Calculated properties

We ran r2SCAN on BeIn2S4 (Fd-3m) and found that its incompressibility is 82 GPa.
When Li3Be3As2P (Cmcm) is calculated with r2SCAN, the incompressibility is 54 GPa.
We ran r2SCAN+rVV10 on orthorhombic CdO5Sn2 (Cmcm, #63) and found that its incompressibility is 157 GPa.
We ran r2SCAN+rVV10 on Li2ZnSnS4 (I-4) and found that its incompressibility is 45 GPa.
When monoclinic Ca2F2O2 (P2_1/m, #11) is calculated with r2SCAN+rVV10, the incompressibility is 100 GPa.
When cubic InIr2Sc (Fm-3m, #225) is calculated with r2SCAN, the incompressibility is 194 GPa.
We ran r2SCAN on hexagonal CaNi2Pr2 (P-6m2, #187) and found that its incompressibility is 35 GPa.
When SrCu2Si (R-3m) is calculated with r2SCAN, the incompressibility is 70 GPa.
When rhombohedral BBeGaO4 (R-3, #148) is calculated with r2SCAN, the incompressibility is 172 GPa.
We ran r2SCAN on trigonal Ba2CrKNbO9Re (P3m1, #156) and found that its incompressibility is 177 GPa.
When monoclinic Ag3AuCu8O6 (C2/m, #12) is calculated with r2SCAN+U, the incompressibility is 89 GPa.
When rhombohedral B3NbO13Ti3 (R3, #146) is calculated with r2SCAN, the incompressibility is 156 GPa.
When Mg2RhPdIn2 (P-4m2) is calculated with r2SCAN, the incompressibility is 88 GPa.
We ran r2SCAN on Dy8CP6 (Fm-3m) and found that its incompressibility is 87 GPa.
When trigonal CF2Gd2 (P-3m1, #164) is calculated with r2SCAN, the incompressibility is 119 GPa.
When HgZnGeTe4 (I-4) is calculated with r2SCAN+rVV10, the incompressibility is 35 GPa.
When tetragonal BiCaLi2PbPd2Y (P-4m2, #115) is calculated with r2SCAN+rVV10, the incompressibility is 68 GPa.
When tetragonal Be8Mg2S3Se7 (P-4m2, #115) is calculated with r2SCAN+rVV10, the incompressibility is 78 GPa.
When tetragonal CrLiO6Te2 (I-42d, #122) is calculated with r2SCAN+U, the incompressibility is 46 GPa.
We ran r2SCAN on cubic IrSiV6 (F4_132, #210) and found that its incompressibility is 231 GPa.
We ran r2SCAN on C40 niobium digermanide and found that its incompressibility is 155 GPa.
When monoclinic B6BeC (C2/m, #12) is calculated with r2SCAN, the incompressibility is 238 GPa.
We ran r2SCAN on Ga2Al3BiSb3As (P1) and found that its incompressibility is 56 GPa.
When tetragonal B2CPmPt2 (P4/mmm, #123) is calculated with r2SCAN, the incompressibility is 211 GPa.
When orthorhombic Ag3Bi2NaNi4O24V6 (I2_12_12_1, #24) is calculated with r2SCAN+U, the incompressibility is 116 GPa.
We ran r2SCAN on monoclinic CsO4Pu (P2_1/c, #14) and found that its incompressibility is 40 GPa.
When PbNi2V2O8 (I41cd) is calculated with r2SCAN+U, the incompressibility is 95 GPa.
When monoclinic Bi2CoMnO6 (P2_1/c, #14) is calculated with r2SCAN+U, the incompressibility is 109 GPa.
We ran r2SCAN on rhombohedral PtSSn (R3, #146) and found that its incompressibility is 120 GPa.
We ran r2SCAN+rVV10 on monoclinic Cs2HgSnTe6Zn2 (C2/c, #15) and found that its incompressibility is 24 GPa.
When tetragonal GaPr8Y (P4/mmm, #123) is calculated with r2SCAN, the incompressibility is 35 GPa.
When hexagonal BiHg5Li3 (P-62m, #189) is calculated with PBEsol, the incompressibility is 39 GPa.